Simulation summary

We ran harmonic transition-state theory on r2SCAN+rVV10//rev-vdW-DF2 on *IrH(PF3)4 → *Ir(PF3)4 + *H on NH*-precovered Ir(111), 5.6 NH* nm⁻² (in-plane cell area 1.61 nm²) (remark: the same calculation in rev-vdW-DF2 missed its lab check on clean surfaces' barriers; the layer has a lower arrangement that the search missed; the search may have missed a lower arrangement of the layer; may be too fast, as any rise to the separated fragments isn't counted) and found that its log10 kf(200 °C) in s⁻¹ is 7.5, its log10 kf(300 °C) in s⁻¹ is 8.5, its log10 kf(400 °C) in s⁻¹ is 9.2 and its log10(sr) at 300 °C, with sr the reactive sticking coefficient without blocking by the layer is -0.9.

We ran harmonic transition-state theory on optB88-vdW//rev-vdW-DF2 on the reaction Ru(CH2CHCH2)2(cod)* → Ru(cyclo[CCH2CH2CHCHCH2CH2CH])(CH2CHCH2)2* + H* on Ru(0001) precovered with 1.9 CH2CHCH2 per nm² (1.59 nm² cell, cod: 1,5-cyclooctadiene) (remark: the same calculation in rev-vdW-DF2 missed its lab check on clean surfaces' barriers; the barrier may be too high, as the path starts above the reactants' lowest state; may be too fast, as any rise to the separated fragments isn't counted) and found that its log10 kf(200 °C) in s⁻¹ is -0.4, its log10 kf(300 °C) in s⁻¹ is 1.9 and its log10 kf(400 °C) in s⁻¹ is 3.6.

When the dissociation of adsorbed CH3C(O)2CHC(O)O into adsorbed CH3C(O)2CHCO and O on Rh(100) is calculated with harmonic transition-state theory on RPBE//rev-vdW-DF2, the log10 kf(200 °C) in s⁻¹ is 3.1, the log10 kf(300 °C) in s⁻¹ is 4.9, the log10 kf(400 °C) in s⁻¹ is 6.2 and the 300 °C reverse rate constant per site at unit coverages, log10(k/s⁻¹) is 3.5.